First-principles data

## α-cristobalite SiO2(101) surface with 4.9 single silanols/nm², etch step (*O)2SiF2 + NH3(g) → (*O)SiF2(NH2) + *OH (NH3 breaking the Si-O back bond; once the site has reacted with 1 HF), simulation cell of 1.63 nm²
r2SCAN+rVV10 results
remark: not checked against measurements
adsorption energy E_ads before reaction (negative = exothermic): -0.71 eV
reaction energy from separated reactants to product: 0.22 eV
ΔE_rxn (separated reactants → product, best site found): 0.11 eV

## Si(110)-H surface, reaction GeH2(g) + H* → GeH3* (insertion in a surface bond) at a surface Si atom, A = 1.25 nm² per surface cell
HSE06-D3(BJ)//r2SCAN+rVV10 results
remark: not checked against measurements
E_ads before reaction (negative = bound): -0.96 eV
reaction energy relative to the separated reactants: -2.24 eV